Crystal; Case; Method; Remark; ¹⁷O quadrupolar coupling constant C_Q [MHz]
underdense amorphous InGaZnO4 of density 4.75 g/cm³; "O atom (bonded to 2 In, 1 Ga and 1 Zn; 3.25 Å from the defect) at an O vacancy (charge +2; the missing O was bonded to 2 In and 1 Ga; nearest metals Ga at 2.0 Å, In at 2.4 Å, Zn at 2.8 Å, Ga at 2.8 Å and In at 2.8 Å)"; HSE06 on r2SCAN geometries; "such values missed their lab check; a learned potential made the glass; includes a lasting rearrangement of the glass"; 4.68